Relaxed structures from a DFT study of these cases:
- bulk wurtzite Al0.75Y0.25N; ordered alloy with zigzag chains of the rarer cation, stress-free
- bulk rock-salt HfN; stress-free
- a shorted capacitor of wurtzite Al0.75Y0.25N (0001) between N-ended HfN(111) electrodes; 8 cation planes thick, ordered alloy with zigzag chains of the rarer cation, rock-salt HfN strained to fit the film, abrupt single-domain model

They can include metastable forms, forms that only their symmetry keeps from distorting, and reference structures, such as a clean host or a free molecule. Many lattices were held, and may come from another functional. Learned potentials proposed many of the starting structures, and made any amorphous part.

A periodic stack of film and electrode (24 Al, 20 Hf, 56 N and 8 Y atoms), relaxed in r2SCAN+rVV10 with its third lattice vector free:
108
Lattice="6.4984 0 0 -3.4412 5.7344 0 -1.6928 -0.8822 35.8375" pbc="T T T"
Al -0.51 5.379 0.001
Al 4.399 2.492 0.051
Al 1.134 2.577 0.113
N -0.398 5.233 1.824
N 4.381 2.496 1.923
N 1.099 2.712 1.912
N 2.564 5.302 2.311
Al 4.46 0.562 2.506
Al -0.505 3.477 2.515
Al 2.718 3.475 2.529
Y 1.326 0.639 2.589
N 4.156 0.687 4.368
N 2.683 3.172 4.39
N -0.569 3.445 4.45
N 1.235 0.618 4.906
Al 4.292 2.449 5.023
Al 1.081 2.492 5.11
Y 2.428 5.24 5.086
Al -0.627 5.333 5.119
N 4.366 2.487 6.988
N 1.116 2.766 6.953
N -0.364 5.233 6.959
N 2.556 5.305 7.436
Y 1.349 0.685 7.626
Al -0.503 3.469 7.591
Al 4.431 0.6 7.669
Al 2.728 3.439 7.662
N 4.181 0.696 9.513
N 2.695 3.168 9.507
N -0.56 3.433 9.545
N 1.255 0.622 9.977
Al 4.312 2.458 10.143
Al 1.082 2.488 10.212
Y 2.462 5.245 10.19
Al -0.622 5.326 10.213
N -2.131 2.492 12.099
N 1.113 2.763 12.057
N -0.367 5.226 12.057
N -3.932 5.311 12.547
Al -0.505 3.467 12.709
Al 4.425 0.603 12.76
Y 1.374 0.695 12.756
Al 2.729 3.431 12.761
N 4.143 0.694 14.603
N 2.676 3.141 14.604
N -0.577 3.426 14.675
N 1.255 0.626 15.107
Y -4.049 5.243 15.193
Al -2.219 2.44 15.283
Al 1.071 2.494 15.345
Al -0.625 5.319 15.348
N 1.079 2.743 17.203
N -0.405 5.213 17.207
N -2.178 2.466 17.26
N -4.008 5.269 17.444
Y 1.248 0.627 17.744
Al -0.541 3.449 17.819
Al 4.433 0.541 17.897
Al 2.675 3.473 17.89
N 4.388 0.59 19.821
N -0.565 3.435 19.778
N 2.698 3.411 19.811
N 1.158 0.569 19.992
Hf -0.478 1.557 20.847
Hf -2.18 4.403 20.821
Hf 1.067 4.413 20.767
Hf 2.779 1.554 20.87
N -0.449 -0.412 22.19
N 2.843 -0.414 22.197
N -2.153 2.5 22.188
N 1.1 2.529 22.176
Hf 1.131 0.6 23.533
Hf 4.434 0.58 23.516
Hf -0.539 3.424 23.505
Hf 2.689 3.45 23.508
N -0.492 1.561 24.774
N 2.771 1.567 24.756
N -2.211 4.381 24.757
N 1.067 4.389 24.762
Hf 2.824 -0.356 25.953
Hf -0.407 -0.303 26.022
Hf -2.082 2.445 26.063
Hf 1.088 2.453 26.064
N -0.546 3.561 27.236
N 1.272 0.538 27.257
N 4.367 0.546 27.263
N 2.722 3.45 27.311
Hf 1.013 4.428 28.557
Hf 2.763 1.534 28.692
Hf -2.215 4.37 28.662
N 2.857 -0.362 29.642
N -0.416 -0.548 29.797
N -2.226 2.566 29.768
N 1.221 2.593 29.76
Hf -0.494 1.513 30.306
Hf -4.113 3.632 31.326
Hf 2.837 -0.395 31.707
N -0.469 1.51 32.316
N 2.715 1.592 32.427
N -2.299 4.369 32.453
N 0.969 4.429 32.465
Hf -2.058 2.448 33.17
Hf 0.955 0.808 33.751
Y 0.99 4.506 34.741
N 2.543 -0.101 35.058
N 1.059 2.329 35.163
N -0.254 -0.103 35.292
N -2.172 2.572 35.253
